Simulation summary

## WMo2VTe8 (P1, #1), Te(Mo)^{×} (site 2 of 2), 24 atoms per supercell
PBEsol+DMFT results
largest lasting moment of a d shell in the paramagnet: 1.493 μB
largest instantaneous moment of a d shell: 2.288 μB

## gupeiite (Fe3Si), In(Si), 1 in every 8 substituted
PBEsol+DMFT results
largest lasting moment of a d shell in the paramagnet: 2.330 μB
largest instantaneous moment of a d shell: 2.599 μB

## Co2HfSi2 (I4/mmm), Fe substituting for Si, 1 in 10
PBEsol+DMFT results
largest lasting moment of a d shell in the paramagnet: 0.561 μB
largest instantaneous moment of a d shell: 1.853 μB

## NaMgCuF6 (P312, #149), (11-20) face, t_film = 5.1 Å
PBEsol+DMFT results
largest lasting moment of a d shell in the paramagnet: 1.799 μB
largest instantaneous moment of a d shell: 1.845 μB

## HfCo4Al3 (P4/mmm), Nb substituting for Hf, 1 in 4
PBEsol+DMFT results
largest lasting moment of a d shell in the paramagnet: 0.261 μB
largest instantaneous moment of a d shell: 1.700 μB

## FeIr6Pt (P4/mmm, #123)
PBEsol+DMFT results
largest lasting moment of a d shell in the paramagnet: 1.177 μB
largest instantaneous moment of a d shell: 2.166 μB

## Sr3InCrO6 (R-3c, #167)
PBEsol+DMFT results
remark: not the ground state
largest lasting moment of a d shell in the paramagnet: 2.915 μB
largest instantaneous moment of a d shell: 3.053 μB

## CsFeMo2O8 (P-3, #147)
PBEsol+DMFT results
remark: not the ground state
largest lasting moment of a d shell in the paramagnet: 4.642 μB
largest instantaneous moment of a d shell: 4.679 μB